Q: What does HSE06 give for BaCaTiO4 (space group P21/c)?
A: The calculated smallest direct gap is 5.92 eV.